Calculated properties

formula, symmetry, system, method, remark, result
α-Al2O3, R-3c, "Hf on Al's site next to Si on Al's site, in its lowest form at each charge", DD-r2SCAN, the pair may not be bound; not checked against measurements, "V_rel (q = +2, EF = VBM) 8.5 Å3; relaxation volume in charge state +2 with the Fermi level at the conduction band minimum 24.6 Å3; slope of defect formation energy vs. (001) biaxial tensile strain, charge state +2, Fermi level at VBM -83 meV/%; strain derivative of the defect formation energy for uniaxial stress along [100] (tensile strain positive), charge state +2, EF at the VBM, minimum over defect orientations -48 meV/%; formation energy change per unit tensile strain under [100] uniaxial stress, highest value over orientations, q = +2, EF at the valence band maximum -15 meV/%"
4H-SiC, -, "substitutional beryllium on the silicon site adjacent to substitutional sulfur on the carbon site, ground-state structure at each charge state q", HSE06, not checked against measurements, "defect relaxation volume for q = 0 6.6 Å3; biaxial strain coefficient of the formation energy, (001) plane, tensile strain positive, charge state q = 0 -171 meV/%; rate of change of the formation energy with uniaxial-stress tensile strain along [100], q = 0, lowest value over orientations -73 meV/%; strain sensitivity of the defect formation energy under [100] uniaxial tensile stress, signed maximum over orientations (q = 0) -65 meV/%"